Computed values

When Ga on Al's site near the interface of Al2O3 on Al0.25Ga0.75N(0001) (0.9 Å into the amorphous Al2O3 from interface 2, the N face, (000-1), of Al0.25Ga0.75N against Al2O3, at a site bonded to 1 N + 3 O) is calculated with HSE06 (remark: one site in one model), the net spin magnetic moment in charge state 0 is 0.00 μ_B, the nearest-neighbor distance of the Ga atom, to O, charge state 0 is 1.781 Å and the atomic charge of Ga in the intrinsic atomic orbital basis, charge state 0 is 1.10 e.
When an In atom (bonded to 5 O; 3.21 Å from the defect) at interstitial H (charge -1; as a hydroxyl; nearest metals Ga at 2.3 Å, Ga at 2.3 Å, Ga at 2.7 Å, In at 2.8 Å and In at 2.9 Å) in amorphous indium gallium zinc oxide with an atomic ratio of In:Ga:Zn = 2:3:1 is calculated with r2SCAN (remark: such values missed their lab check, which had only other elements; a learned potential made the glass; metals trap two of the electrons, and in HSE06 such forms are almost never as stable as charge +1), the C_Q (e²qQ/h) of ¹¹⁵In is 250 MHz and the electric field gradient asymmetry parameter is 0.34.
When the etch step (*O)SiF3 + SF4(g) → *OSF3 + SiF4(g) (SF4 breaking the last Si-O back bond; once the site has reacted with 1 HF) on hydroxylated α-quartz SiO2(0001) (9.7 geminal silanols/nm²) (simulation cell of 1.44 nm²) is calculated with rev-vdW-DF2//r2SCAN+rVV10 (remark: r2SCAN+rVV10 missed its lab check on barriers; the saddle may be that of another motion), the activation barrier from an intermediate is 1.39 eV, the ΔE‡ measured from the separated reactants is 1.12 eV, the reverse activation energy from an intermediate is 1.01 eV and the maximum energy increase from any state to any later state along the reaction path, counting desorption is 1.39 eV.
We ran HSE06 on r2SCAN+rVV10 geometries on a bilayer of α-In2Se3-type In2S3 (fourfold side down) on α-In2Se3-type In2S3 (fourfold side up) in AcBbA BcCaB stacking (at +4% biaxial strain, sites lettered from the bottom, anions in capitals) (remark: not checked against measurements) and found that its mean on-site electrostatic potential of the top layer with respect to that of the bottom layer is 71.8 mV.
When interstitial N in the subsurface of ferromagnetic Co(0001) (N adlayer at 10.5 at./nm² (5 at./cell), most weakly held atom buried at its energetically preferred site no more than 2.15 Å down, rest of the layer still on the surface) is calculated with rev-vdW-DF2 (remark: this method missed its lab check on pure metals; metastable, as a structure with another adatom moved lies lower), the energy relative to the N adatom is -0.31 eV.
When SiH2F2 on Si/Ti-terminated Ti5Si3(0001) is calculated with detailed balance with unit sticking on RPBE//rev-vdW-DF2 (remark: the same calculation in rev-vdW-DF2 missed its lab check on binding energies; the program warned about an electronic state), the log₁₀ of the desorption rate coefficient in s⁻¹ at 200 °C is 1.3, the log₁₀ of the desorption rate coefficient in s⁻¹ at 300 °C is 4.1 and the log₁₀ of the desorption rate coefficient in s⁻¹ at 400 °C is 6.0.
We ran r2SCAN+rVV10 on bare m-HfO2(001) with adsorbed B2H6 (associative (non-dissociative) adsorption at 0.95 nm⁻²) (remark: the surface is metastable, as it has a lower form; at best metastable, as a reacted form is lower in r2SCAN+rVV10; a bond of the surface opens) and found that its surface distortion energy is 0.30 eV, its deformation energy of the adsorbate is 0.09 eV, its interaction energy between the distorted adsorbate and distorted surface is -1.30 eV and its ΔEc,nl on adsorption (nonlocal dispersion term) is -0.27 eV.
When an ordered monolayer of the sulfonic acid C8H18O3S (R-SO3H → RSO3* + ½ H2, R = octyl) on bare (111)-oriented iridium surface (Γ = 3.93 molecules nm⁻², 1/cell) is calculated with BEEF-vdW on rev-vdW-DF2 geometries (remark: this kind of calculation missed its lab check; such changes were mostly too negative), the ΔWF upon coating is -0.21 eV.